Computed values

At the rVV10 level, Sn2GeZnO4 [Pm] shows a density of 5.015 g/cm³, a mean distance to the nearest neighbour of 2.016 Å, a lattice constant a of 4.664 Å, a lattice constant b of 3.328 Å, a mean distance from Sn to its 3 nearest neighbours of 2.159 Å and a mean distance from Ge to its 3 nearest neighbours of 2.001 Å. According to DFT (r2SCAN), ordered AlP0.6Sb0.4 [Imm2] has a density of 3.301 g/cm³, a mean distance to the nearest neighbour of 2.424 Å, a lattice constant a of 4.061 Å, a lattice constant b of 20.44 Å, a lattice constant c of 5.712 Å and a mean distance from Al to its 4 nearest neighbours of 2.495 Å. According to DFT-PBEsol, the manganese cobalt germanide Mn3Co2Ge3 [P6_3/mcm] has a density of 8.356 g/cm³, a mean distance to the nearest neighbour of 2.408 Å, a lattice constant a of 6.868 Å, a lattice constant c of 4.870 Å and a mean distance from Co to its 8 nearest neighbours of 2.424 Å. At the DFT (r2SCAN) level, CrFePd6 intermetallic [P4/mmm] shows a density of 10.61 g/cm³, a mean distance to the nearest neighbour of 2.727 Å, a lattice constant a of 5.483 Å, a lattice constant c of 3.884 Å and a mean distance from Pd to its 12 nearest neighbours of 2.743 Å. According to hybrid DFT (HSE06), Cd2AlIn3O8 [R-3m] has a density of 6.632 g/cm³, a mean distance to the nearest neighbour of 2.059 Å, a lattice constant a of 6.414 Å, a lattice constant c of 15.27 Å, a mean distance from In to its 6 nearest neighbours of 2.168 Å and a mean distance from Al to its 6 nearest neighbours of 1.978 Å. According to DFT (r2SCAN), Zr3Pt [Pm-3n] has a density of 9.662 g/cm³, a mean distance to the nearest neighbour of 2.801 Å, a lattice constant a of 5.441 Å and a mean distance from Zr to its 14 nearest neighbours of 3.162 Å. At the hybrid DFT (HSE06) level, Cu2AgAuGa4O8 [C2/m] shows a density of 7.565 g/cm³, a mean distance to the nearest neighbour of 1.950 Å, a lattice constant a of 10.34 Å, a lattice constant b of 5.985 Å, a lattice constant c of 6.879 Å and a β of the conventional cell of 120.1 °. At the DFT (r2SCAN) level, the strontium aluminum oxide Sr3AlO [Pm-3m] shows a density of 3.678 g/cm³, a mean distance to the nearest neighbour of 2.799 Å, a lattice constant a of 5.169 Å and a mean distance from Sr to its 2 nearest neighbours of 2.584 Å. At the DFT (r2SCAN) level, the scandium zinc tin silicide Sc6Zn6Sn2Si [C2/m] shows a density of 5.553 g/cm³, a mean distance to the nearest neighbour of 2.656 Å, a lattice constant a of 7.789 Å, a lattice constant b of 13.33 Å, a lattice constant c of 5.359 Å and a β of the conventional cell of 94.32 °. According to DFT (r2SCAN), Hf4Cu11Ni intermetallic [Cm] has a density of 11.08 g/cm³, a mean distance to the nearest neighbour of 2.536 Å, a lattice constant a of 9.081 Å, a lattice constant b of 8.780 Å, a lattice constant c of 7.133 Å and a β of the conventional cell of 129.1 °. According to r2SCAN+D3(BJ), ordered TaSe2.25S0.75 [Pm] has a density of 7.643 g/cm³, a mean distance to the nearest neighbour of 2.572 Å, a lattice constant a of 9.622 Å, a lattice constant b of 3.476 Å, a lattice constant c of 10.37 Å and a β of the conventional cell of 106.5 °. At the DFT (r2SCAN) level, MgLaCd [Cmcm] shows a density of 5.790 g/cm³, a mean distance to the nearest neighbour of 2.993 Å, a lattice constant a of 4.487 Å, a lattice constant b of 14.47 Å, a lattice constant c of 4.870 Å and a mean distance from La to its 14 nearest neighbours of 3.564 Å. According to DFT (r2SCAN), Zr8Pt2InGa5 [I4/mmm] has a density of 8.687 g/cm³, a lattice constant a of 4.314 Å, a lattice constant c of 32.52 Å, a mean distance from In to its 12 nearest neighbours of 3.068 Å and a mean distance from Ga to its 12 nearest neighbours of 2.994 Å. At the DFT (r2SCAN) level, Sc6GeTe2S3 [C2] shows a density of 4.589 g/cm³, a mean distance to the nearest neighbour of 2.639 Å, a lattice constant a of 6.777 Å, a lattice constant b of 11.69 Å, a lattice constant c of 6.776 Å and a β of the conventional cell of 110.7 °. According to DFT (r2SCAN), Al4SeS3Te2 [Cm] has a density of 3.378 g/cm³, a mean distance to the nearest neighbour of 2.354 Å, a lattice constant a of 12.43 Å, a lattice constant b of 7.167 Å, a lattice constant c of 7.150 Å and a β of the conventional cell of 123.8 °. According to DFT-PBEsol, Li3PSO3 [Cm] has a density of 2.324 g/cm³, a mean distance to the nearest neighbour of 1.772 Å, a lattice constant a of 6.699 Å, a lattice constant b of 6.790 Å, a lattice constant c of 5.165 Å and a β of the conventional cell of 126.7 °.